DFT results

crystal & symmetry & system & theory & remark & result \\
\hline
Ca2IrPd3Ga4 & P-4m2 & neutral Ir-on-Pd antisite (4-fold site), 30-atom cell & HSEsol & - & density of states within about 0.4 eV of the Fermi energy 0.319 states/eV per atom \\
ordered MoS$_{1.25}$Se$_{0.5}$Te$_{0.25}$ & - & $\mathrm{Sb_{Se}}$ defect (site 2 of 2) in a sheet, 1 of 8 replaced & MACE-MPA-0 (machine-learned potential) & - & substitution energy E$_{sub}$ 1.57 eV \\
CsCl-type CoSi & Pm$\bar{3}$m & $\mathrm{Al_{Co}}$ defect, 1 of 16 replaced & PBEsol & - & substitution energy E$_{sub}$ 2.67 eV \\
tetragonal Ag1 O2 Sr1 & P4/mmm & $\mathrm{V_{Sr}}^{×}$ defect, 32-atom cell, chemical potentials of the pure elements & HSE06 & doubtful: it includes the strain energy of another functional's geometry & defect formation energy 7.32 eV \\
orthorhombic Mo1 Ta3(110) surface & Imma & d$_{slab}$ = 7.9 Å & BEEF-vdW & - & density of states within about 0.2 eV of the Fermi energy 1.115 states/eV per atom \\
cubic Au1 Ba2 & Fd$\bar{3}$m & - & r²SCAN+SOC & - & density of states within about 0.4 eV of the Fermi energy 0.916 states/eV per atom \\
CaSn2Te3 & P-3m1 & (10-10) surface, 11.6 Å film & PBEsol & - & CBM depth below vacuum 4.21 eV \\
trigonal Ag6 Sn1 Sr2(11$\bar{2}$0) surface & P$\bar{3}$m1 & d$_{slab}$ = 11.9 Å & HSE06 & - & calculated band-gap energy 0.00 eV \\
Fe2 Ni6 Pd1 & - & film, in (001) orientation,, approximately 7 Å thick, indexed in the unit cell of the ordered structure & PBEsol & - & density of states within about 0.2 eV of the Fermi energy 1.354 states/eV per atom; DOS spin polarization near E$_{F}$ -72.60 %; highest spin magnetic moment among all atomic sites 2.849 μB \\
rhombohedral Cl1 H1 O1 Th1 & R$\bar{3}$m & $\mathrm{V_{Cl}}^{×}$ defect, 32-atom cell, chemical potentials of the pure elements & MACE-MPA-0+D3(BJ) (machine-learned potential) & - & defect formation energy 4.30 eV \\
NdCuGa3 & I4mm & - & SOGGA & - & net magnetic moment μ 0.68 Bohr magnetons per atom \\
tetragonal Ga1 Pt4 Zn3(100) surface & I4/mmm & d$_{slab}$ = 10.0 Å & r2SCAN & - & mean nearest-neighbour distance 2.614 angstrom; slab thickness between the outermost nuclei 8.831 angstrom; smallest interatomic separation 2.531 angstrom \\
tetragonal Ag4 Au5 Ge1(101) surface & P4/mmm & d$_{slab}$ = 5.7 Å & HSE06 & doubtful: it includes the strain energy of another functional's geometry & surface energy per unit area 0.75 J/m2 \\
delafossite CuAlO2 & R-3m & - & RS-DDH & - & calculated widest band gap in the vicinity of the Fermi level 3.743 eV; calculated gap between the highest occupied and lowest unoccupied levels 3.743 eV \\
orthorhombic Cu1 Hg1 I1 S1(010) surface & Pna2$_{1}$ & d$_{slab}$ = 8.3 Å & PBEsol & - & CBM depth below vacuum 4.21 eV \\
tetragonal La4 Se3 Sn1(100) surface & I4/mmm & d$_{slab}$ = 15.4 Å & HISS & - & density of states within about 0.2 eV of the Fermi energy 0.353 states/eV per atom \\